Calculated properties

With r²SCAN+rVV10, we obtain for the reaction O-AlCl2* + OH → O-AlCl(OH)* + Cl (ligand's substitution by a radical; following O-H* + AlCl3 → O-AlCl2* + HCl; the grafted Al is bonded to one O and one OH of the surface) on hydroxylated α-cristobalite SiO2(101) (single silanols, 4.9 OH/nm²) (periodic cell with a 1.63 nm² cross section) (remark: not checked against measurements; an electron probably moves on adsorption; the surface has already gained unpaired spins) an adsorption energy before reaction (negative if bound) of -1.11 eV. Calculations on the etch step (*Si)2(*SiH)SiH + HF(g) → (*Si)2(*SiH)SiF + H2(g) (HF replacing H) on (2×1) Si(100) with H on every dimer atom, one each (lateral cell area of 1.18 nm²) with rev-vdW-DF2//r²SCAN+rVV10 (remark: not checked against measurements) yield an adsorption energy before reaction (negative if bound) of -0.19 eV, a reaction energy (from the separated reactants to the separated products) of -0.98 eV, a reaction energy (from the separated reactants to the adsorbed products, before desorption) of -1.04 eV and a desorption energy of the gaseous product of 0.05 eV. Calculations on the reaction N-H* + SiMe3(NMe2) → N-SiMe3* + HNMe2 (first ligand exchange) on β-Si3N4(10-10) surface with 4.5 NH2/nm² and 4.5 NH/nm² (1.32 nm² slab cell) with RPBE//r²SCAN+rVV10 (remark: not checked against measurements) yield an adsorption energy before reaction (negative if bound) of 0.35 eV, a reaction energy (from the separated reactants to the separated products) of 0.45 eV, a reaction energy (from the separated reactants to the separated products, at the best site found) of 0.32 eV, a reaction energy (from the separated reactants to the adsorbed products, before desorption) of 0.72 eV and a desorption energy of the gaseous product of -0.27 eV. With HSE06-D3(BJ)//r²SCAN+rVV10 with a ωB97M-V cluster correction, we obtain for the etch step (*Ge)3GeCl + HF(g) → (*Ge)2GeClF + *GeH (HF breaking the Ge-Ge back bond) on Ge(111), with one Cl on each top Ge atom (1.25 nm² cell) (remark: not checked against measurements) an adsorption energy before reaction (negative if bound) of -0.13 eV and a reaction energy (from the separated reactants to the product) of 0.99 eV.